- CaFeSn2 (space group Cmcm): r2SCAN average volume per atom 24.7 Å3/atom
- ZrTi2W (space group P4/mmm, #123): PET-MAD-S 1.6 (machine-learned potential) average volume per atom 18.3 Å3/atom